Ba2Sn2S5O (I4/mmm)
functional: AM05
remark: doubtful: the cell and its end members may not have kept one structure
mixing energy relative to BaSnO3 and BaSnS3 in the Pm-3m structure: 35.37 meV atom⁻¹

BaSnSO2 (P4/mmm)
functional: RPA@r2SCAN
remark: doubtful: the cell and its end members may not have kept one structure
mixing energy relative to BaSnO3 and BaSnS3 in the Pm-3m structure: 205.2 meV atom⁻¹